Within hybrid DFT (HSE06), As on N's site in wurtzite GaN (space group P63mc) is found to have a shortest As–Ga bond length, q = +1 of 2.28 Å, a magnitude of the As displacement from its lattice site for defect charge +1 of 0.10 Å, a shortest As–Ga bond length, q = 0 of 2.25 Å and a magnitude of the As displacement from its lattice site for defect charge 0 of 0.06 Å. An As interstitial (As_i) in zinc-blende GaSb (space group F-43m, cubic) was studied in r²SCAN+rVV10, where its shortest As–Ga bond length, q = +1 equals 2.33 Å, its shortest As–Ga bond length, q = 0 equals 2.37 Å and its shortest As–Ga bond length, q = -1 equals 2.32 Å.